monoclinic HfO2 (P21/c), Rh on Hf's site, charge 0, spin 1/2, about C1 symmetry, nucleus: O with 3 Hf at 2.08 to 2.13 Å, 2.67 Å from the atom with the most spin | HSE06 hybrid DFT | smallest-magnitude principal value of the ¹⁷O hyperfine tensor: -9.02 MHz | ¹⁷O HFC principal value A$_{ii}$ (second largest in magnitude): -9.13 MHz | ¹⁷O HFC principal value A$_{ii}$ (greatest in magnitude): -40.2 MHz | core spin-polarisation contribution to A$_{iso}$(¹⁷O): 8.41 MHz